Calculated properties

formula, symmetry, theory, density [g/cm³], cohesive energy [eV/atom]
AcBi₂O₄I, P4/mmm, r2SCAN+rVV10, 8.69, 4.80